crystal  symmetry  case  functional  remark  average v_F [10⁵ m/s]
tetragonal HfTiRuFe  #99  -  DFT (PBEsol)  doubtful  2.901
Pb2TeSe  P4/mmm  -  DFT (LDA)  doubtful  4.523
hexagonal PdS  #194  -2% (0001) biaxial strain  DFT (PBEsol)  doubtful  3.359
tetragonal RuGe₂  #123  in the RuSi₂ lattice  OFR2  doubtful  3.889